DFT results

[PBEsol] Na3Li3H4At2 in C222: atomic volume = 17.2 Å^3/atom